DFT results

Task: estimate the SCAN result for SrPb3O4 (space group I4mm) (remark: doubtful: it includes the strain energy of another functional's geometry).
Answer: E<sub>mix</sub> (ref. PbO and SrO, both P4/nmm) 4.880 meV/atom